At the PBEsol level, NiFe5 (space group #2) (remark: doubtful: it relaxed to a cell whose proportions differ from the given one's by over 8%) shows a compression modulus of 181 GPa. According to PBEsol, Zn3AgBa2Sb4 (space group #115) has a compression modulus of 54 GPa. According to PET-OMat-S (machine-learned potential), CdZnMg2S3Se (space group #123) has a compression modulus of 73 GPa. According to PBEsol, CuLaCaTe3 (space group #11) has a compression modulus of 37 GPa. According to PET-MAD-S 1.6 (machine-learned potential), CuRhMg4 (space group #97) has a compression modulus of 63 GPa. At the AM05 level, ordered Cs0.75K0.25Au (space group #229) shows a compression modulus of 12 GPa. According to r2SCAN, Co2Zr2TiHfSi4 (space group #21) has a compression modulus of 145 GPa. According to PBEsol, Mo5W4Ta (space group #123) has a compression modulus of 291 GPa. At the PET-OMAD-S (machine-learned potential) level, Y3AgZn2 (space group P4/mmm) shows a compression modulus of 62 GPa. At the SevenNet-l3i5 (machine-learned potential) level, Hg8Cd2S5Se5 (space group #8) shows a compression modulus of 47 GPa. According to PET-OMat-S (machine-learned potential), Sn3Ge2Si (space group I-4m2) has a compression modulus of 47 GPa. At the GFN1-xTB (tight binding) level, SiBi4Te7 (space group #164) shows a compression modulus of 65 GPa. At the PBEsol level, Tl2YRbI6 (space group #146) shows a compression modulus of 12 GPa. According to PET-MAD-S 1.6+D3(BJ) (machine-learned potential), ZnHg3Cd4S8 (space group #6) has a compression modulus of 62 GPa. At the PET-OMAD-S (machine-learned potential) level, GaAl3Hf8S2 (space group #1) (remark: doubtful: it relaxed to a cell whose proportions differ from the given one's by over 8%) shows a compression modulus of 119 GPa. According to PET-MAD-S 1.6 (machine-learned potential), AlZn3La2Ge4 (space group #115) has a compression modulus of 76 GPa. At the PBEsol level, Mn4TaHf3 (space group #123) shows a compression modulus of 180 GPa. At the r2SCAN level, Au3AgSb4Te4 (space group #8) shows a compression modulus of 27 GPa. According to PET-OMat-S (machine-learned potential), Zn2Ag3CuGe2Se8 (space group #5) has a compression modulus of 51 GPa. At the PET-MAD-S 1.6 (machine-learned potential) level, RhAg3Zn4 (space group P4/mmm) shows a compression modulus of 102 GPa. According to PET-MAD-S 1.6 (machine-learned potential), PdLaMgSi2 (space group #119) has a compression modulus of 82 GPa. At the PET-OMat-S+D3(BJ) (machine-learned potential) level, Ga3Al3N5P (space group #1) shows a compression modulus of 156 GPa. At the PBEsol level, Al6Cu3Ni2Pt (space group #107) shows a compression modulus of 156 GPa. According to PET-OMat-S (machine-learned potential), Hf2Y4As3P3 (space group #8) has a compression modulus of 95 GPa. According to PET-MAD-S 1.6 (machine-learned potential), Ag2Ta3 (space group #139) has a compression modulus of 148 GPa. According to PBEsol, Zn7Cu2La3 (space group #12) (remark: doubtful: it relaxed to a cell whose proportions differ from the given one's by over 8%) has a compression modulus of 78 GPa. At the r2SCAN level, WSO2 (space group #123) shows a compression modulus of 185 GPa. At the PBEsol level, AlLa3Mg (space group #63) shows a compression modulus of 38 GPa. According to EAM (force field), Mo2Ta3 (space group #139) has a compression modulus of 211 GPa. According to PBEsol, Pd3RhCa2Ge4 (space group #115) has a compression modulus of 111 GPa. According to PBEsol, ordered Ta0.5Nb2.5W (space group #139) has a compression modulus of 214 GPa. According to PBEsol, Al2In2Ti3Hf (space group #107) has a compression modulus of 114 GPa.